Simulation summary

| formula | symmetry | case | method | remark | E$_{form}$ [eV] |
|---|---|---|---|---|---|
| Ga$_{12}$ZrSc$_{3}$ | P4/mmm | neutral missing gallium atom (site 3 of 5), relative to the pure elements, supercell of 32 atoms | SOGGA | doubtful: it includes the strain energy of another functional's geometry | 1.12 |
| SnGe7Se7Te | Pmm2 | neutral Se vacancy (site 1 of 5), 32-atom cell, from the pure elements | hybrid DFT (HSE06) | doubtful: it includes the strain energy of another functional's geometry | 2.87 |
| SnAuSb | P3m1 | neutral tin on the antimony site, relative to the pure elements, supercell of 27 atoms | hybrid DFT (HSE06) | doubtful: it includes the strain energy of another functional's geometry | -0.07 |
| Ag$_{2}$SrBa$_{2}$ | P4/mbm | neutral strontium on the silver site, relative to the pure elements, supercell of 30 atoms | hybrid DFT (HSE06) | doubtful: it includes the strain energy of another functional's geometry | 1.96 |
| GaIn$_{6}$P$_{5}$As$_{2}$ | Cm | neutral arsenic on the phosphorus site (site 4 of 5), relative to the pure elements, supercell of 42 atoms | DFT-PBEsol | - | 0.11 |
| CsCdN3O6 | R3 | neutral N vacancy, 33-atom cell, from the pure elements | DFT-PBEsol | - | 1.54 |
| InPd | C2/m | neutral missing indium atom (next to 5 In and 6 Pd), 30-atom supercell, In-rich conditions | DFT-PBEsol | - | 2.16 |
| AlGa$_{4}$Zn$_{3}$Ca$_{2}$ | P-4m2 | neutral missing zinc atom (5-fold site), relative to the pure elements, supercell of 40 atoms | r²SCAN+SOC | doubtful: it includes the strain energy of another functional's geometry | 1.06 |
| CuAuK$_{4}$As$_{2}$ | C2/m | neutral copper self-interstitial, relative to the pure elements, supercell of 32 atoms | DFT-PBEsol | - | 2.02 |
| Ag$_{2}$Pd$_{9}$Sc | P4/mmm | neutral missing silver atom, relative to the pure elements, supercell of 24 atoms | optB86b-vdW | doubtful: it includes the strain energy of another functional's geometry | 1.62 |
| ordered Cd$_{0.25}$Zn$_{0.75}$S | R3m | neutral missing zinc atom (site 1 of 3), relative to the pure elements, supercell of 32 atoms | DFT (LDA) | doubtful: it includes the strain energy of another functional's geometry | 4.15 |
| ZnTl$_{2}$I$_{4}$ | P2$_{1}$ | neutral missing thallium atom (site 1 of 2), relative to the pure elements, supercell of 28 atoms | r²SCAN+rVV10+SOC | doubtful: it includes the strain energy of another functional's geometry | 2.15 |
| BaSr2O | Fd-3m | neutral Sr vacancy, 32-atom cell, from the pure elements | hybrid DFT (HSE06) | doubtful: it includes the strain energy of another functional's geometry | -0.30 |
| HgCu$_{2}$O$_{4}$ | I4$_{1}$/amd | neutral hydrogen interstitial defect, relative to the pure elements, supercell of 28 atoms | rev-vdW-DF2 | doubtful: it includes the strain energy of another functional's geometry | -0.88 |
| Si$_{2}$CGe | Cm | neutral germanium on the silicon site (site 8 of 8), relative to the pure elements, supercell of 48 atoms | DFT (r2SCAN) | - | 0.35 |
| Zn$_{5}$CdS$_{3}$Se$_{3}$ | Cm | neutral missing selenium atom (site 2 of 3), relative to the pure elements, supercell of 36 atoms | DFT-PBEsol | - | 3.64 |
| CrAl2 | Cmcm | neutral Al vacancy (next to 10 Al and 4 Cr), 48-atom cell, Cr-rich | PET-OMat-S (machine-learned potential) | doubtful: it relaxed to a cell whose proportions differ from the given one's by over 8% | 1.37 |
| HfPtS2Se2 | P-3m1 | neutral Pt-on-Se antisite, 24-atom cell, from the pure elements | PET-OMat-S (machine-learned potential) | doubtful: it includes the strain energy of another functional's geometry | 1.94 |
| ZnPd$_{4}$Ti$_{2}$Mg | R-3m | neutral missing zinc atom, relative to the pure elements, supercell of 32 atoms | N12 | doubtful: it includes the strain energy of another functional's geometry | 2.25 |
| ScPt12Sn3 | P4/mmm | neutral Pt vacancy (site 5 of 5), 32-atom cell, from the pure elements | hybrid DFT (HSE06) | doubtful: it includes the strain energy of another functional's geometry | 0.94 |
| AgAuMgBa | R3m | neutral missing barium atom, relative to the pure elements, supercell of 32 atoms | DFT (r2SCAN) | - | 2.62 |
| Al$_{3}$NiRh$_{2}$TiHf$_{2}$ | Amm2 | neutral missing aluminum atom (4-fold site), relative to the pure elements, supercell of 27 atoms | hybrid DFT (HSE06) | doubtful: it includes the strain energy of another functional's geometry | 3.31 |
| ordered Sn$_{0.5}$Ge$_{0.5}$Se | Cm | neutral germanium on the selenium site (site 1 of 8), relative to the pure elements, supercell of 48 atoms | DFT (r2SCAN) | doubtful: it includes the strain energy of another functional's geometry | 1.58 |
| Sr3Lu4O9 | R3 | neutral Lu vacancy (site 4 of 4), 32-atom cell, from the pure elements | WC | doubtful: it includes the strain energy of another functional's geometry | 12.24 |